crystal & system & theory & remark & binding energy Eb of the nitrogen 1s level with respect to the vacuum level of the surface without adsorbates (calibrated to one measured line) [eV] & XPS chemical shift of N 1s from the substrate component [eV] \\
\hline
NH2- and NH-covered beta-phase Si3N4(0001) (6.0 and 6.0 per nm², respectively) & surface N atom (bonded to Si, and to Mo of the adsorbate; accepting an H bond from N; level with the adsorbate-free surface's top heavy atom) beside the adsorbed product of the step N-MoF5* + N2H4 → N-MoF4(NHNH2)* + HF (earlier: MoF6 binds at N-H and loses F as HF), coverage 0.67 per nm² & PBEsol ΔSCF on r2SCAN+rVV10 geometries & its lab check passed, but had no case like this; the product may have lower forms & 400.82 & 0.27 \\